When hexagonal CaCu2Al in P6_3/mmc (compare: mixture) is calculated with LDA against the same mixture relaxed again, the ΔE_LDA vs. competing-phase mixture is 5 meV atom⁻¹.